First-principles data

crystal  space group  method  magnetization M [μ_B/atom]
ordered RhGe0.5Si0.5  Pmc21, orthorhombic  r2SCAN  0.00